With DFT-PBE, we obtain for ordered Hf0.5Ti0.5Se2 in P2_1/m (P21/m ordering, 25% unlike pairs) a ΔE relative to the P21/m ordered structure (50% unlike pairs) of -5.303 meV atom⁻¹.